First-principles data

Compound & Symmetry & System & Method & Remark & Result \\
\hline
ZrNbC2 & R-3m, No. 166 & - & MACE-MPA-0 (machine-learned potential) & - & ΔE_f -0.75 eV per atom \\
Pt2Mo-type VNi2 & Immm & (100) surface, 6.3 Å film & GGA-PBE & - & mean nearest-neighbour (NN) spacing 2.419 Å; z_max − z_min of the slab's atomic positions 4.901 Å; shortest interatomic distance d_min 2.374 Å \\
Ga2NP & R3m, No. 160 & (11-20) surface, 5.3 Å slab & GGA-PBEsol & - & calculated E_g (direct) 0.766 eV \\
LiMnF3 & P6_322, No. 182 & neutral interstitial F (F(i)), supercell of 30 atoms & GGA-PBE & not the ground state & M_tot per cell 29 Bohr magnetons \\
TiCuAl & P3m1, No. 156 & - & GGA-PBEsol & doubtful: it includes the strain energy of another functional's geometry & ΔE_f -0.06 eV per atom \\
InS & - & Ge substituting for In in a sheet, 25% Ge & GGA-PBEsol & - & thickness between the outermost atoms 5.038 Å; ⟨d⟩ from the doped site to its 4 NNs 2.437 Å; relative change in area per atom 1.225 % \\
ZrTiSnSe6 & - & I substituting for Se (next to 2 Sn and 1 Ti) in a sheet, 5.56% I & GGA-PBEsol & doubtful & work function 5.43 eV \\
Ga4Se3S & P3m1, No. 156 & Cd substitutional on Ga (CdGa) (site 4 of 4), substitution level 1/16 & PBE+D3(BJ) & doubtful & calculated largest energy gap near the Fermi level 0.660 eV \\
NbVO5 & Pnma, No. 62 & - & GGA-PBEsol & - & cell length a 11.90 Å; lattice parameter b 5.552 Å; c-axis lattice parameter 6.980 Å \\
GeSb2Se4 & R3m, No. 160 & freestanding sheet, number of layers: 1 & LDA & doubtful & CBM depth below vacuum 5.52 eV \\
L10 PdPt & - & - & r²SCAN & doubtful & density of states N(E) averaged over approximately E_F ± 0.4 eV 1.461 states/eV per atom; enthalpy of mixing ΔH_mix with respect to pure Fm-3m palladium and Fm-3m platinum -43.10 meV atom⁻¹ \\
Li4ClF3 & Pm-3m, No. 221 & - & r²SCAN & - & ω_max(Γ) of the simulation cell 637.4 1/cm \\
SnGe5Si2 & P3m1, No. 156 & As substitutional on Si (AsSi) (site 2 of 2), substitution level 1/8 & optB86b-vdW & doubtful: it includes the strain energy of another functional's geometry & substitutional energy 0.30 eV \\
WC-type MoN & P-6m2 & - & GGA-PBEsol & - & density of states N(E) averaged over approximately E_F ± 0.2 eV 0.530 states/eV per atom; average v_F 6.413 10⁵ m/s \\
Sb4S3Se3 & Pmc21 & sheet, 1 layer & PBE+D3(BJ) & doubtful & CBM depth below vacuum 4.29 eV \\
AuAgSn2 & P-3m1, No. 164 & - & PET-MAD-S 1.6 (machine-learned potential) & - & mean atomic volume 23.2 Å³/atom \\